Calculated properties

Crystal; Symmetry; Case; Theory; Remark; Result
orthorhombic Si2CN4 (silicon carbodiimide nitride); Aea2, No. 41; Re atom occupying a Si lattice site; G0W0@r²SCAN + r²SCAN relaxation energies; "spin-orbit coupling matters here, and is left out; less sure for a partly filled d or f shell; the carriers may be the host's own; a charge may not be stable; the host's gap may be too narrow; not converged with the cell's size; not checked against measurements"; double acceptor level (−/2−) above E_v 5.11 eV
wurtzite GaN; P63mc; Al on Ga's site next to a vacancy of Ga, net spin 3 μB at charge 0 and 2 μB at charge -1; DD-r²SCAN; the spin is unsure; "acceptor ionization energy (0/−) 1.68 eV; acceptor level (0/−) below E_c 2.01 eV"
single Ag atom inserted into an amorphous SiCN:H network with 21 at.% H; -; mean of per-cell minimum-energy sites; r²SCAN; "not checked against measurements; the glass is a bond-switching model; the guest binds to a flaw of the glass in some cells; charge or spin leaves the guest in some cells"; acceptor ionization energy (0/−) 1.46 eV
monoclinic hafnia; P21/c, No. 14; defect pair of a Lu atom occupying a Hf lattice site and a Lu atom occupying a Hf lattice site, net spin moment: 1 μB for charge -1, 0 μB for charge -2, metastable defect configuration for charge -1; DD-r²SCAN; "one charge is never the lowest (negative U); the pair isn't bound at some charges"; "double acceptor level (−/2−) above E_v 1.17 eV; double acceptor level (−/2−) below E_c 5.41 eV"
LiNbO3-type lithium tantalate; -; Ag atom occupying a Ta lattice site; r²SCAN with HSE06 band edges; "less sure for a partly filled d or f shell; the carriers may be the host's own; a charge may not be stable; the host's gap is unsure"; "transition level (4+/0) above E_v 0.91 eV; transition level (4+/0) below E_c 4.53 eV"
single Ag interstitial in bond-switching amorphous SiO2 of ordinary density; -; mean of per-cell minimum-energy sites; HSE06 on r²SCAN geometries; "not checked against measurements; the glass is a bond-switching model; an electronic state is unsure; inside a band"; double donor level (2+/+) above E_v -0.86 eV
cubic ordered Ga0.875Al0.125As; F-43m, No. 216; Mg atom occupying a Ga lattice site, ordered alloy, 24g Wyckoff site, 4-fold As coordination, average bond length 2.46 Å; DD-RSH-CAM + a hydrogenic model with r²SCAN's band mass; "spin-orbit coupling matters here, and is left out; this method missed its lab check"; "acceptor ionization energy (0/−) 0.04 eV; acceptor level (0/−) below E_c 1.67 eV"
silicon-I; -; defect pair of Se at a substitutional site and Au at a substitutional site, spin-polarized, total moment 1 μB at charge state 0 and 0 μB at charge state -1; HSE06; -; "acceptor ionization energy (0/−) 0.97 eV; acceptor level (0/−) below E_c 0.17 eV"